Simulation summary

crystal & symmetry & system & method & remark & result & measured \\
\hline
Li3HgB4C4 & P2/m & - & PBE+D3(BJ) & - & mean density of states in a window of roughly ±0.4 eV centred on EF 0.191 states/eV per atom & - \\
1T-FeCl2 & P-3m1, no. 164 & - & LDA (VWN) & - & mean density of states in a window of roughly ±0.4 eV centred on EF 0.900 states/eV per atom; maximum atom-resolved spin moment 3.486 μB & FeCl2 (hexagonal, R-3m): ordered moment = 4.4 μB (for Fe, neutron diffraction) \\
TaV3O8 & Cmmm, no. 65 & -1.6% (100) biaxial strain & PBE & doubtful: the average over energy may be far from the value at the Fermi level itself, and can even change the other way & mean density of states in a window of roughly ±0.4 eV centred on EF 0.377 states/eV per atom; spin polarisation of the electronic states near the Fermi level 91.78 % & - \\
CaPb2 & P63/mmc, no. 194 & - & rSCAN & - & mean density of states in a window of roughly ±0.4 eV centred on EF 0.390 states/eV per atom & - \\
ordered Hf0.5Zr0.5Sn0.5Si0.5S4 & Pmmm, no. 47 & - & PBEsol & - & mean density of states in a window of roughly ±0.4 eV centred on EF 0.129 states/eV per atom & - \\
Fe5B2Ge & I4/mcm, no. 140 & in the Fe5B2Si lattice & PBE & - & mean density of states in a window of roughly ±0.4 eV centred on EF 0.870 states/eV per atom; spin polarisation of the electronic states near the Fermi level -40.23 %; maximum atom-resolved spin moment 2.108 μB & - \\
Zr4RuPt3Si4 & Pm, no. 6 & uniaxial strain ε = +3% along [010] & PBE & - & mean density of states in a window of roughly ±0.4 eV centred on EF 0.535 states/eV per atom; total energy per atom referenced to zero strain 8.732 meV/atom; applied uniaxial stress (σ > 0 for tension) 5.600 GPa & - \\
FeSbS4 & Cm, no. 8 & - & PBE+D3(BJ) & - & mean density of states in a window of roughly ±0.4 eV centred on EF 0.751 states/eV per atom; maximum atom-resolved spin moment 1.868 μB & - \\
TiRuNi2Si8 & Cmmm, no. 65 & at 4 gigapascals & PBE & - & mean density of states in a window of roughly ±0.4 eV centred on EF 0.309 states/eV per atom & - \\
ordered Nb4NiSn0.5Si0.5 & P422, no. 89 & - & r2SCAN & - & mean density of states in a window of roughly ±0.4 eV centred on EF 0.798 states/eV per atom & - \\
CrMo5N6 & P-3m1, no. 164 & - & PBEsol & - & mean density of states in a window of roughly ±0.4 eV centred on EF 0.565 states/eV per atom & - \\
Pd2PSb2I & P21, no. 4 & - & PBEsol & - & mean density of states in a window of roughly ±0.4 eV centred on EF 0.401 states/eV per atom & - \\
Mn7PtPd6 & P4/mmm & - & PBE & - & mean density of states in a window of roughly ±0.4 eV centred on EF 0.483 states/eV per atom; spin polarisation of the electronic states near the Fermi level -30.63 %; maximum atom-resolved spin moment 3.924 μB & - \\
TiPt3SSe7 & Pm, no. 6 & +2.4% strain along [010], no Poisson relaxation & r2SCAN+D3(BJ) & - & mean density of states in a window of roughly ±0.4 eV centred on EF 0.176 states/eV per atom; total energy per atom referenced to zero strain 5.664 meV/atom; applied uniaxial stress (σ > 0 for tension) 3.579 GPa & - \\
VSnTe4 & P2/m & - & r2SCAN & - & mean density of states in a window of roughly ±0.4 eV centred on EF 0.554 states/eV per atom; maximum atom-resolved spin moment 1.619 μB & - \\
Nb7Co6 & R-3m & -1% biaxial strain in the (0001) plane & PBEsol & - & mean density of states in a window of roughly ±0.4 eV centred on EF 1.061 states/eV per atom; total energy per atom referenced to zero strain 3.782 meV/atom; half-trace of the in-plane stress tensor (compression negative) -4.193 GPa & - \\
Ga4B2N3Sb3 & Cm, no. 8 & - & r2SCAN & - & mean density of states in a window of roughly ±0.4 eV centred on EF 0.241 states/eV per atom & - \\
Y2CuGa8 & P4/mmm, no. 123 & +1% strain along [100], no Poisson relaxation & LDA & - & mean density of states in a window of roughly ±0.4 eV centred on EF 0.373 states/eV per atom & - \\
CaZrNi6Si4 & P6/mmm & on the lattice of CaZrRh6Si4 & PBE & doubtful & mean density of states in a window of roughly ±0.4 eV centred on EF 0.878 states/eV per atom & - \\
gamma-Au5Zn8 & - & - & PBE & doubtful & mean density of states in a window of roughly ±0.4 eV centred on EF 0.206 states/eV per atom & - \\
TiRu3O8 & Immm, no. 71 & +1.6% biaxial strain in (001), no Poisson relaxation & PBE+D2 & - & mean density of states in a window of roughly ±0.4 eV centred on EF 0.699 states/eV per atom & - \\
CaZn2 & P6/mmm, no. 191 & - & r2SCAN & - & mean density of states in a window of roughly ±0.4 eV centred on EF 0.583 states/eV per atom & - \\
HfWN2 & P-3m1 & - & PBEsol & - & mean density of states in a window of roughly ±0.4 eV centred on EF 0.269 states/eV per atom; energy relative to the ordered C2/m structure 33.49 meV/atom & - \\
NbB2 & P63/mmc, no. 194 & at 8 gigapascals & RPBE & - & mean density of states in a window of roughly ±0.4 eV centred on EF 0.115 states/eV per atom & - \\